Relaxed structures from a DFT study of Zn on C's site in C (Fd-3m)

They can include metastable forms and reference structures, such as a clean host or a free molecule. Learned potentials proposed many of the starting structures, and made any amorphous part.

A periodic cell (C215Zn, charge -2), relaxed in HSE06:
216
Lattice="0 0 10.6793 0 -10.6793 0 10.6793 0 0" pbc="T T T"
C 4.151 -6.821 0.299
C 2.078 -4.748 0.299
C 0.442 -10.236 0.445
C 4.006 -10.237 0.444
C 7.572 -10.242 0.446
C 2.228 -8.456 0.448
C 5.816 -8.485 0.449
C 9.342 -8.458 0.445
C 0.444 -6.672 0.448
C 7.567 -6.676 0.444
C 5.786 -4.898 0.448
C 9.342 -4.893 0.444
C 0.414 -3.084 0.449
C 4.002 -3.114 0.448
C 7.567 -3.112 0.445
C 2.224 -1.333 0.444
C 5.788 -1.333 0.445
C 9.337 -1.327 0.446
C 6.691 -9.361 1.331
C 10.218 -9.361 1.339
C 3.115 -9.345 1.335
C 4.926 -7.596 1.306
C 8.455 -7.566 1.335
Zn 3.115 -5.785 1.335
C 6.675 -5.785 1.335
C 10.234 -5.785 1.335
C 1.304 -3.974 1.306
C 8.455 -4.004 1.335
C 3.115 -2.224 1.335
C 6.691 -2.208 1.339
C 10.218 -2.208 1.331
C 1.334 -0.445 1.335
C 4.896 -0.445 1.335
C 8.455 -0.445 1.335
C 1.304 -7.596 1.364
C 4.926 -3.974 1.364
C 2.224 -10.237 2.226
C 5.788 -10.236 2.225
C 9.337 -10.242 2.224
C 0.414 -8.485 2.221
C 4.002 -8.456 2.222
C 7.567 -8.458 2.225
C 5.786 -6.672 2.222
C 9.342 -6.676 2.226
C 0.444 -4.898 2.222
C 7.567 -4.893 2.226
C 2.228 -3.114 2.222
C 5.816 -3.084 2.221
C 9.342 -3.112 2.225
C 0.442 -1.333 2.225
C 4.006 -1.333 2.226
C 7.572 -1.327 2.224
C 2.078 -6.821 2.371
C 4.151 -4.748 2.371
C 1.329 -9.356 3.12
C 4.892 -9.344 3.112
C 8.453 -9.347 3.116
C 3.086 -7.596 3.146
C 6.674 -7.562 3.112
C 10.223 -7.57 3.12
C 1.304 -5.814 3.146
C 4.926 -5.756 3.146
C 8.455 -5.785 3.116
C 3.144 -3.974 3.146
C 6.686 -3.999 3.12
C 10.235 -4.007 3.112
C 1.337 -2.226 3.112
C 4.9 -2.214 3.12
C 8.456 -2.223 3.116
C 3.115 -0.445 3.116
C 6.677 -0.443 3.116
C 10.232 -0.447 3.116
C 0.442 -10.239 4.007
C 4.005 -10.236 4.008
C 7.564 -10.233 4.005
C 2.229 -8.485 4.036
C 5.782 -8.452 4.002
C 9.34 -8.457 4.007
C 0.414 -6.671 4.036
C 4.002 -6.672 4.006
C 7.567 -6.675 4.008
C 2.228 -4.898 4.006
C 5.816 -4.899 4.036
C 9.342 -4.895 4.008
C 0.447 -3.117 4.002
C 4.001 -3.084 4.036
C 7.569 -3.112 4.007
C 2.225 -1.333 4.008
C 5.787 -1.33 4.007
C 9.345 -1.336 4.005
C 3.111 -9.361 4.911
C 6.673 -9.343 4.894
C 10.233 -9.346 4.896
C 1.329 -7.57 4.906
C 4.892 -7.562 4.894
C 8.453 -7.566 4.897
C 3.115 -5.785 4.895
C 6.691 -5.781 4.911
C 10.218 -5.788 4.911
C 1.337 -4.007 4.894
C 4.9 -3.999 4.906
C 8.456 -4.003 4.897
C 3.119 -2.208 4.911
C 6.676 -2.223 4.896
C 10.236 -2.226 4.894
C 1.333 -0.447 4.897
C 4.896 -0.443 4.897
C 8.455 -0.445 4.895
C 2.226 -10.242 5.792
C 5.785 -10.233 5.784
C 9.344 -10.235 5.785
C 0.442 -8.457 5.789
C 4.005 -8.458 5.787
C 7.564 -8.455 5.784
C 2.224 -6.676 5.787
C 5.788 -6.675 5.787
C 9.337 -6.674 5.792
C 0.442 -4.895 5.787
C 4.006 -4.893 5.787
C 7.572 -4.895 5.792
C 2.225 -3.112 5.787
C 5.787 -3.112 5.789
C 9.345 -3.114 5.784
C 0.444 -1.336 5.784
C 4.004 -1.327 5.792
C 7.565 -1.334 5.785
C 1.333 -9.347 6.676
C 4.896 -9.347 6.673
C 8.455 -9.345 6.675
C 3.115 -7.566 6.675
C 6.677 -7.566 6.673
C 10.232 -7.566 6.676
C 1.334 -5.785 6.675
C 4.896 -5.785 6.675
C 8.455 -5.785 6.675
C 3.115 -4.004 6.675
C 6.677 -4.003 6.676
C 10.232 -4.003 6.673
C 1.333 -2.223 6.673
C 4.896 -2.223 6.676
C 8.455 -2.224 6.675
C 3.115 -0.445 6.675
C 6.675 -0.445 6.675
C 10.234 -0.445 6.675
C 0.444 -10.233 7.565
C 4.004 -10.242 7.557
C 7.565 -10.235 7.564
C 2.225 -8.458 7.562
C 5.787 -8.457 7.56
C 9.345 -8.455 7.565
C 0.442 -6.675 7.562
C 4.006 -6.676 7.562
C 7.572 -6.674 7.557
C 2.224 -4.893 7.562
C 5.788 -4.895 7.562
C 9.337 -4.895 7.557
C 0.442 -3.112 7.56
C 4.005 -3.112 7.562
C 7.564 -3.114 7.565
C 2.226 -1.327 7.557
C 5.785 -1.336 7.565
C 9.344 -1.334 7.564
C 3.119 -9.361 8.438
C 4.9 -7.57 8.443
C 6.691 -5.788 8.438
C 10.218 -5.781 8.438
C 1.329 -3.999 8.443
C 3.111 -2.208 8.438
C 6.676 -9.346 8.453
C 10.236 -9.343 8.456
C 1.337 -7.562 8.455
C 8.456 -7.566 8.452
C 3.115 -5.785 8.454
C 4.892 -4.007 8.455
C 8.453 -4.003 8.452
C 6.673 -2.226 8.456
C 10.233 -2.223 8.453
C 1.333 -0.443 8.452
C 4.896 -0.447 8.452
C 8.455 -0.445 8.454
C 2.225 -10.236 9.341
C 5.787 -10.239 9.342
C 9.345 -10.233 9.344
C 0.447 -8.452 9.347
C 4.001 -8.485 9.313
C 7.569 -8.457 9.342
C 2.228 -6.672 9.343
C 5.816 -6.671 9.313
C 9.342 -6.675 9.341
C 0.414 -4.899 9.313
C 4.002 -4.898 9.343
C 7.567 -4.895 9.341
C 2.229 -3.084 9.313
C 5.782 -3.117 9.347
C 9.34 -3.112 9.342
C 0.442 -1.33 9.342
C 4.005 -1.333 9.341
C 7.564 -1.336 9.344
C 4.9 -9.356 10.229
C 1.337 -9.344 10.237
C 8.456 -9.347 10.233
C 3.144 -7.596 10.203
C 6.686 -7.57 10.229
C 10.235 -7.562 10.237
C 1.304 -5.756 10.203
C 4.926 -5.814 10.203
C 8.455 -5.785 10.233
C 3.086 -3.974 10.203
C 6.674 -4.007 10.237
C 10.223 -3.999 10.229
C 1.329 -2.214 10.229
C 4.892 -2.226 10.237
C 8.453 -2.223 10.233
C 3.115 -0.445 10.233
C 6.677 -0.447 10.233
C 10.232 -0.443 10.233

A periodic cell (C215Zn, charge -1, net moment 1 μB), relaxed in HSE06:
216
Lattice="0 0 10.6793 0 -10.6793 0 10.6793 0 0" pbc="T T T"
C 4.002 -10.272 0.41
C 0.446 -10.234 0.445
C 7.569 -10.239 0.442
C 2.225 -8.454 0.441
C 5.81 -8.457 0.419
C 9.34 -8.455 0.44
C 0.407 -6.677 0.41
C 3.997 -6.682 0.447
C 7.563 -6.676 0.444
C 2.222 -4.869 0.419
C 5.78 -4.899 0.449
C 9.336 -4.892 0.442
C 0.44 -3.11 0.442
C 4.003 -3.116 0.444
C 7.562 -3.117 0.445
C 2.225 -1.339 0.44
C 5.788 -1.343 0.442
C 9.345 -1.335 0.443
C 3.141 -9.389 1.296
C 6.686 -9.354 1.33
C 10.232 -9.344 1.334
C 4.919 -7.596 1.31
C 8.452 -7.566 1.334
C 1.29 -7.538 1.296
C 3.084 -5.76 1.31
C 6.67 -5.789 1.339
C 10.219 -5.778 1.328
C 1.326 -3.994 1.33
C 4.89 -4.009 1.339
C 8.45 -4.003 1.334
C 3.114 -2.227 1.334
C 6.676 -2.23 1.334
C 10.231 -2.223 1.333
C 4.902 -0.461 1.328
C 1.335 -0.447 1.334
C 8.456 -0.449 1.333
C 4.142 -8.63 2.088
C 2.05 -6.538 2.088
C 5.82 -10.272 2.227
C 2.231 -10.243 2.219
C 9.342 -10.237 2.223
C 7.566 -8.457 2.224
C 0.437 -8.448 2.219
C 5.783 -6.682 2.232
C 9.339 -6.672 2.223
C 0.407 -4.86 2.227
C 3.997 -4.897 2.232
C 7.563 -4.893 2.226
C 2.222 -3.113 2.224
C 5.786 -3.116 2.226
C 9.335 -3.107 2.225
C 0.442 -1.337 2.223
C 4.007 -1.341 2.223
C 7.573 -1.344 2.225
C 1.315 -9.364 3.119
C 4.934 -9.389 3.088
C 8.454 -9.346 3.115
C 6.675 -7.567 3.117
C 10.229 -7.563 3.113
Zn 3.148 -7.531 3.082
C 4.919 -5.76 3.146
C 8.452 -5.784 3.116
C 1.29 -5.746 3.088
C 3.112 -4.004 3.117
C 6.687 -3.992 3.12
C 10.215 -3.986 3.112
C 1.333 -2.225 3.115
C 4.896 -2.227 3.116
C 8.455 -2.224 3.114
C 6.693 -0.465 3.112
C 10.224 -0.456 3.114
C 3.116 -0.45 3.113
C 0.422 -10.257 4.003
C 4.01 -10.243 3.998
C 7.568 -10.239 4.005
C 5.789 -8.454 4.004
C 9.341 -8.455 4.005
C 0.437 -6.669 3.998
C 7.566 -6.674 4.008
C 2.225 -4.891 4.004
C 5.81 -4.869 4.007
C 9.34 -4.89 4.005
C 0.441 -3.111 4.005
C 4.006 -3.113 4.008
C 7.571 -3.108 4.006
C 2.225 -1.338 4.005
C 5.789 -1.339 4.005
C 9.34 -1.339 4.005
C 2.079 -8.6 4.151
C 4.142 -6.538 4.18
C 3.111 -9.364 4.915
C 6.676 -9.344 4.894
C 10.226 -9.347 4.897
C 1.315 -7.569 4.915
C 8.454 -7.564 4.897
C 4.934 -7.538 4.939
C 6.686 -5.78 4.904
C 10.232 -5.784 4.894
C 3.141 -5.746 4.939
C 1.335 -4.003 4.894
C 4.899 -3.994 4.904
C 8.456 -4.002 4.898
C 3.115 -2.225 4.897
C 6.677 -2.224 4.898
C 10.233 -2.225 4.896
C 1.332 -0.453 4.897
C 4.896 -0.447 4.894
C 8.455 -0.446 4.896
C 2.226 -10.257 5.808
C 5.785 -10.234 5.784
C 9.342 -10.237 5.787
C 0.422 -8.453 5.808
C 7.568 -8.455 5.789
C 4.01 -8.448 5.793
C 2.231 -6.669 5.793
C 5.82 -6.677 5.822
C 9.342 -6.673 5.787
C 0.446 -4.894 5.784
C 4.002 -4.86 5.822
C 7.569 -4.891 5.789
C 2.225 -3.111 5.789
C 5.788 -3.11 5.789
C 9.345 -3.114 5.786
C 0.443 -1.338 5.787
C 4.006 -1.337 5.787
C 7.565 -1.334 5.786
C 1.332 -9.347 6.682
C 4.896 -9.344 6.677
C 8.455 -9.346 6.676
C 3.116 -7.563 6.679
C 6.693 -7.561 6.694
C 10.224 -7.564 6.685
C 1.335 -5.784 6.677
C 4.902 -5.778 6.69
C 8.456 -5.782 6.678
C 3.118 -3.986 6.694
C 6.676 -4.003 6.678
C 10.235 -4.004 6.674
C 1.334 -2.225 6.676
C 4.897 -2.223 6.678
C 8.455 -2.225 6.676
C 3.115 -0.456 6.685
C 6.675 -0.445 6.674
C 10.234 -0.446 6.675
C 0.443 -10.237 7.567
C 4.006 -10.237 7.567
C 7.565 -10.235 7.564
C 2.225 -8.455 7.567
C 5.789 -8.455 7.569
C 9.34 -8.454 7.569
C 0.442 -6.673 7.567
C 4.007 -6.672 7.57
C 7.573 -6.675 7.574
C 2.225 -4.89 7.569
C 5.788 -4.892 7.573
C 9.345 -4.893 7.564
C 0.444 -3.114 7.564
C 4.004 -3.107 7.574
C 7.565 -3.114 7.566
C 2.225 -1.339 7.569
C 5.786 -1.335 7.564
C 9.344 -1.335 7.565
C 3.115 -9.346 8.455
C 6.677 -9.347 8.453
C 10.233 -9.346 8.454
C 1.333 -7.564 8.455
C 4.896 -7.566 8.457
C 8.455 -7.564 8.454
C 3.114 -5.784 8.457
C 6.676 -5.784 8.459
C 10.231 -5.782 8.453
C 1.332 -4.002 8.453
C 4.896 -4.003 8.459
C 8.454 -4.004 8.455
C 3.115 -2.224 8.454
C 6.675 -2.226 8.455
C 10.233 -2.225 8.454
C 1.334 -0.446 8.454
C 4.897 -0.449 8.453
C 8.455 -0.446 8.454
C 2.225 -10.239 9.341
C 5.788 -10.239 9.34
C 9.345 -10.235 9.344
C 0.441 -8.455 9.341
C 4.006 -8.457 9.343
C 7.571 -8.455 9.338
C 2.222 -6.674 9.343
C 5.786 -6.676 9.345
C 9.335 -6.675 9.336
C 0.44 -4.891 9.34
C 4.003 -4.893 9.345
C 7.562 -4.895 9.347
C 2.224 -3.108 9.338
C 5.785 -3.117 9.347
C 9.343 -3.114 9.344
C 0.444 -1.334 9.344
C 4.004 -1.344 9.336
C 7.565 -1.337 9.344
C 4.899 -9.354 10.223
C 1.335 -9.344 10.233
C 8.456 -9.347 10.232
C 3.112 -7.567 10.234
C 6.687 -7.57 10.222
C 10.215 -7.561 10.216
C 1.326 -5.78 10.223
C 4.89 -5.789 10.238
C 8.45 -5.784 10.233
C 3.11 -3.992 10.222
C 6.672 -4.007 10.237
C 10.231 -4.003 10.233
C 1.332 -2.224 10.232
C 4.896 -2.23 10.233
C 8.454 -2.226 10.234
C 3.118 -0.465 10.216
C 6.676 -0.449 10.233
C 10.235 -0.445 10.234

A periodic cell (C215Zn, net moment 2 μB), relaxed in HSE06:
216
Lattice="0 0 10.6793 0 -10.6793 0 10.6793 0 0" pbc="T T T"
C 0.604 -10.386 0.291
C 9.225 -8.283 0.273
C 4.009 -10.235 0.444
C 2.232 -8.455 0.446
C 5.784 -8.453 0.443
C 0.441 -6.661 0.437
C 4.007 -6.672 0.444
C 7.538 -6.644 0.441
C 2.228 -4.891 0.443
C 5.778 -4.888 0.444
C 9.342 -4.889 0.441
C 0.446 -3.118 0.444
C 4.01 -3.119 0.445
C 7.561 -3.117 0.446
C 2.251 -1.362 0.443
C 5.784 -1.337 0.446
C 7.567 -10.229 0.451
C 9.344 -1.343 0.452
C 3.119 -9.344 1.335
C 6.676 -9.345 1.335
Zn 10.178 -9.346 1.336
C 4.896 -7.563 1.334
C 1.359 -7.536 1.34
C 8.43 -7.529 1.309
C 3.127 -5.772 1.334
C 6.661 -5.77 1.331
C 10.235 -5.778 1.332
C 1.337 -4.005 1.335
C 4.893 -4.005 1.335
C 8.452 -4.005 1.335
C 3.127 -2.237 1.335
C 6.66 -2.24 1.339
C 10.234 -2.231 1.338
C 1.358 -0.472 1.329
C 4.896 -0.446 1.336
C 8.428 -0.482 1.362
C 2.231 -10.233 2.224
C 5.784 -10.236 2.227
C 4.009 -8.454 2.226
C 7.567 -8.461 2.22
C 5.784 -6.673 2.224
C 9.344 -6.666 2.218
C 2.252 -6.647 2.227
C 0.446 -4.891 2.225
C 4.01 -4.89 2.225
C 7.561 -4.893 2.224
C 2.228 -3.118 2.226
C 5.777 -3.122 2.226
C 9.342 -3.12 2.228
C 7.537 -1.367 2.229
C 0.44 -1.348 2.232
C 4.007 -1.338 2.226
C 9.222 -10.406 2.396
C 0.604 -8.3 2.376
C 1.358 -9.339 3.142
C 4.896 -9.345 3.116
C 3.125 -7.56 3.119
C 6.678 -7.567 3.112
C 10.242 -7.541 3.138
C 1.34 -5.775 3.119
C 4.897 -5.784 3.115
C 8.454 -5.784 3.113
C 3.117 -4.005 3.117
C 6.671 -4.008 3.117
C 10.234 -4.007 3.117
C 1.336 -2.23 3.117
C 4.893 -2.228 3.117
C 8.448 -2.241 3.125
C 6.664 -0.452 3.122
C 3.116 -0.446 3.116
C 8.428 -9.371 3.152
C 10.212 -0.5 3.17
C 0.44 -10.242 4.017
C 4.007 -10.235 4.007
C 7.537 -10.239 4.036
C 2.251 -8.452 4.032
C 5.784 -8.456 4.006
C 9.344 -8.462 4.013
C 4.01 -6.672 4.007
C 7.566 -6.677 4.002
C 0.449 -6.649 4.03
C 2.229 -4.891 4.008
C 5.785 -4.897 4.005
C 9.343 -4.894 4.007
C 0.445 -3.121 4.011
C 4.004 -3.115 4.006
C 7.56 -3.123 4.01
C 9.345 -1.378 4.048
C 2.224 -1.336 4.006
C 5.779 -1.339 4.009
C 3.127 -9.345 4.907
C 6.66 -9.348 4.91
C 10.234 -9.347 4.901
C 1.34 -7.561 4.905
C 4.897 -7.564 4.895
C 8.454 -7.566 4.896
C 3.117 -5.784 4.895
C 6.675 -5.786 4.893
C 10.234 -5.774 4.906
C 1.337 -4.005 4.897
C 4.895 -4.006 4.895
C 8.452 -4.009 4.898
C 3.115 -2.226 4.895
C 6.672 -2.228 4.898
C 10.232 -2.248 4.917
C 8.448 -0.456 4.911
C 1.336 -0.447 4.9
C 4.893 -0.448 4.898
C 2.228 -10.236 5.788
C 5.777 -10.235 5.792
C 9.342 -10.238 5.79
C 0.446 -8.454 5.788
C 4.01 -8.454 5.789
C 7.561 -8.455 5.786
C 2.229 -6.671 5.788
C 5.785 -6.674 5.783
C 9.343 -6.672 5.785
C 0.446 -4.89 5.789
C 4.006 -4.894 5.785
C 7.563 -4.896 5.783
C 2.226 -3.115 5.785
C 5.783 -3.116 5.786
C 9.344 -3.125 5.795
C 0.445 -1.341 5.79
C 4.004 -1.337 5.785
C 7.56 -1.34 5.793
C 1.337 -9.344 6.674
C 4.893 -9.345 6.675
C 8.452 -9.345 6.675
C 3.118 -7.563 6.674
C 6.671 -7.562 6.671
C 10.234 -7.562 6.673
C 1.337 -5.782 6.674
C 4.895 -5.784 6.674
C 8.452 -5.781 6.671
C 3.116 -4.005 6.674
C 6.673 -4.005 6.675
C 10.233 -4.005 6.675
C 1.337 -2.227 6.675
C 4.895 -2.226 6.675
C 8.452 -2.228 6.678
C 3.117 -0.447 6.674
C 6.671 -0.447 6.678
C 10.234 -0.447 6.676
C 0.446 -10.235 7.561
C 4.01 -10.235 7.56
C 7.561 -10.234 7.563
C 2.228 -8.453 7.561
C 5.778 -8.454 7.558
C 9.342 -8.451 7.559
C 0.445 -6.669 7.559
C 4.004 -6.673 7.564
C 7.56 -6.67 7.557
C 2.226 -4.894 7.564
C 5.783 -4.893 7.563
C 9.344 -4.885 7.555
C 0.446 -3.12 7.56
C 4.006 -3.115 7.564
C 7.563 -3.114 7.566
C 2.229 -1.338 7.56
C 5.785 -1.335 7.566
C 9.343 -1.337 7.564
C 3.127 -9.344 8.442
C 6.661 -9.341 8.44
C 10.235 -9.342 8.448
C 1.336 -7.562 8.449
C 8.449 -7.554 8.438
C 10.232 -5.762 8.432
C 10.234 -2.236 8.444
C 1.34 -0.449 8.444
C 4.893 -7.562 8.451
C 3.115 -5.784 8.453
C 6.672 -5.782 8.451
C 1.337 -4.004 8.452
C 4.895 -4.004 8.454
C 8.452 -4.001 8.451
C 3.117 -2.226 8.454
C 6.674 -2.223 8.456
C 4.897 -0.446 8.454
C 8.454 -0.444 8.454
C 2.252 -10.236 9.317
C 5.784 -10.233 9.343
C 9.345 -10.228 9.336
C 4.007 -8.453 9.342
C 7.538 -8.45 9.314
C 0.44 -8.447 9.331
C 2.224 -6.673 9.343
C 5.78 -6.67 9.34
C 9.345 -6.631 9.301
C 0.445 -4.889 9.338
C 4.004 -4.894 9.343
C 7.56 -4.887 9.34
C 2.229 -3.119 9.341
C 5.785 -3.113 9.344
C 9.343 -3.116 9.342
C 0.449 -1.36 9.319
C 4.01 -1.337 9.342
C 7.566 -1.333 9.347
C 1.359 -9.35 10.206
C 4.896 -9.344 10.233
C 8.43 -9.319 10.199
C 3.116 -7.563 10.233
C 6.665 -7.557 10.227
C 10.213 -7.51 10.179
C 1.336 -5.779 10.232
C 4.893 -5.782 10.232
C 8.449 -5.769 10.224
C 3.118 -4.005 10.232
C 6.671 -4.002 10.232
C 10.234 -4.003 10.232
C 1.34 -2.235 10.23
C 4.897 -2.225 10.234
C 8.454 -2.226 10.236
C 10.242 -0.469 10.21
C 3.125 -0.449 10.23
C 6.678 -0.442 10.237

A periodic cell (C215Zn, charge +1, net moment 3 μB), relaxed in HSE06:
216
Lattice="0 0 10.6793 0 -10.6793 0 10.6793 0 0" pbc="T T T"
C 0.61 -10.399 0.28
C 9.18 -8.29 0.28
C 4.009 -10.236 0.443
C 7.554 -10.233 0.447
C 2.236 -8.456 0.447
C 5.78 -8.452 0.443
C 0.443 -6.664 0.447
C 4.007 -6.671 0.444
C 7.534 -6.644 0.438
C 2.228 -4.892 0.444
C 5.779 -4.889 0.444
C 9.342 -4.89 0.443
C 0.447 -3.119 0.443
C 4.011 -3.121 0.444
C 7.561 -3.117 0.444
C 2.256 -1.366 0.438
C 5.782 -1.338 0.444
C 9.346 -1.346 0.447
C 3.122 -9.344 1.335
C 6.668 -9.344 1.335
Zn 10.234 -9.344 1.335
C 4.895 -7.562 1.335
C 1.366 -7.534 1.344
C 8.424 -7.534 1.326
C 3.128 -5.771 1.335
C 6.661 -5.771 1.335
C 10.234 -5.778 1.335
C 1.337 -4.005 1.335
C 4.895 -4.005 1.335
C 8.452 -4.005 1.335
C 3.128 -2.238 1.335
C 6.661 -2.238 1.335
C 10.234 -2.232 1.335
C 1.365 -0.475 1.326
C 8.424 -0.476 1.344
C 4.895 -0.447 1.335
C 2.236 -10.233 2.223
C 5.78 -10.236 2.227
C 4.009 -8.452 2.227
C 7.554 -8.456 2.223
C 5.782 -6.671 2.225
C 9.346 -6.664 2.223
C 2.256 -6.644 2.232
C 0.447 -4.89 2.227
C 4.011 -4.889 2.226
C 7.561 -4.892 2.225
C 2.228 -3.117 2.225
C 5.779 -3.121 2.226
C 9.342 -3.119 2.227
C 7.534 -1.366 2.232
C 0.443 -1.346 2.223
C 4.007 -1.338 2.225
C 9.18 -10.399 2.389
C 0.61 -8.29 2.389
C 8.424 -9.354 3.145
C 1.366 -9.335 3.145
C 4.895 -9.344 3.117
C 3.128 -7.558 3.121
C 6.672 -7.563 3.116
C 10.244 -7.534 3.145
C 1.341 -5.772 3.121
C 4.897 -5.782 3.117
C 8.453 -5.782 3.116
C 3.118 -4.003 3.117
C 6.672 -4.007 3.117
C 10.234 -4.005 3.117
C 1.336 -2.228 3.116
C 4.893 -2.228 3.117
C 8.448 -2.238 3.121
C 6.662 -0.451 3.121
C 10.225 -0.476 3.145
C 3.118 -0.446 3.116
C 0.443 -10.233 4.015
C 4.007 -10.235 4.008
C 7.534 -10.241 4.035
C 5.782 -8.454 4.008
C 9.346 -8.456 4.015
C 2.256 -8.448 4.035
C 4.011 -6.67 4.009
C 7.565 -6.675 4.004
C 0.452 -6.644 4.035
C 2.23 -4.888 4.009
C 5.785 -4.895 4.006
C 9.344 -4.892 4.008
C 0.445 -3.117 4.008
C 4.005 -3.115 4.006
C 7.56 -3.121 4.009
C 9.338 -1.366 4.035
C 2.225 -1.335 4.004
C 5.778 -1.34 4.009
C 3.128 -9.344 4.908
C 6.661 -9.345 4.908
C 10.234 -9.344 4.901
C 1.341 -7.558 4.907
C 4.897 -7.562 4.897
C 8.453 -7.563 4.897
C 3.117 -5.782 4.897
C 6.674 -5.784 4.895
C 10.235 -5.771 4.908
C 1.337 -4.003 4.897
C 4.895 -4.005 4.896
C 8.452 -4.007 4.897
C 3.115 -2.225 4.895
C 6.672 -2.227 4.897
C 10.234 -2.238 4.908
C 8.448 -0.451 4.907
C 1.336 -0.446 4.897
C 4.893 -0.447 4.897
C 2.228 -10.235 5.787
C 5.779 -10.236 5.791
C 9.342 -10.236 5.789
C 0.447 -8.452 5.789
C 4.011 -8.453 5.791
C 7.561 -8.454 5.787
C 2.23 -6.67 5.791
C 5.785 -6.673 5.784
C 9.344 -6.671 5.787
C 0.446 -4.889 5.791
C 4.006 -4.894 5.786
C 7.563 -4.895 5.784
C 2.226 -3.115 5.784
C 5.784 -3.116 5.786
C 9.343 -3.121 5.791
C 0.445 -1.338 5.787
C 4.005 -1.336 5.784
C 7.56 -1.34 5.791
C 1.337 -9.344 6.675
C 4.895 -9.344 6.675
C 8.452 -9.344 6.675
C 3.118 -7.562 6.676
C 6.672 -7.562 6.673
C 10.234 -7.562 6.675
C 1.337 -5.782 6.676
C 4.895 -5.784 6.675
C 8.452 -5.782 6.673
C 3.116 -4.005 6.675
C 6.674 -4.005 6.675
C 10.234 -4.005 6.675
C 1.337 -2.228 6.673
C 4.895 -2.226 6.675
C 8.452 -2.228 6.676
C 3.118 -0.447 6.673
C 6.672 -0.447 6.676
C 10.234 -0.447 6.675
C 0.447 -10.236 7.56
C 4.011 -10.236 7.558
C 7.561 -10.235 7.562
C 2.228 -8.454 7.562
C 5.779 -8.453 7.558
C 9.342 -8.452 7.56
C 0.445 -6.671 7.562
C 4.005 -6.673 7.565
C 7.56 -6.67 7.558
C 2.226 -4.895 7.565
C 5.784 -4.894 7.563
C 9.343 -4.889 7.558
C 0.446 -3.121 7.558
C 4.006 -3.116 7.563
C 7.563 -3.115 7.565
C 2.23 -1.34 7.558
C 5.785 -1.336 7.565
C 9.344 -1.338 7.562
C 3.128 -9.345 8.441
C 6.661 -9.344 8.441
C 10.234 -9.344 8.448
C 8.448 -7.558 8.442
C 10.234 -5.771 8.441
C 10.235 -2.238 8.441
C 1.341 -0.451 8.442
C 1.336 -7.563 8.452
C 4.893 -7.562 8.452
C 3.115 -5.784 8.454
C 6.672 -5.782 8.452
C 1.337 -4.007 8.452
C 4.895 -4.005 8.453
C 8.452 -4.003 8.452
C 3.117 -2.227 8.452
C 6.674 -2.225 8.454
C 4.897 -0.447 8.452
C 8.453 -0.446 8.452
C 2.256 -10.241 9.314
C 5.782 -10.235 9.341
C 9.346 -10.233 9.334
C 0.443 -8.456 9.334
C 4.007 -8.454 9.341
C 7.534 -8.448 9.314
C 2.225 -6.675 9.345
C 5.778 -6.67 9.34
C 9.338 -6.644 9.314
C 0.445 -4.892 9.341
C 4.005 -4.895 9.343
C 7.56 -4.888 9.34
C 2.23 -3.121 9.34
C 5.785 -3.115 9.343
C 9.344 -3.117 9.341
C 0.452 -1.366 9.314
C 4.011 -1.34 9.34
C 7.565 -1.335 9.345
C 1.365 -9.354 10.204
C 4.895 -9.344 10.232
C 8.424 -9.335 10.204
C 3.118 -7.563 10.233
C 6.662 -7.558 10.228
C 10.225 -7.534 10.204
C 1.336 -5.782 10.233
C 4.893 -5.782 10.232
C 8.448 -5.772 10.228
C 3.118 -4.007 10.232
C 6.672 -4.003 10.232
C 10.234 -4.005 10.232
C 1.341 -2.238 10.228
C 4.897 -2.228 10.232
C 8.453 -2.228 10.233
C 3.128 -0.451 10.228
C 10.244 -0.476 10.204
C 6.672 -0.446 10.233
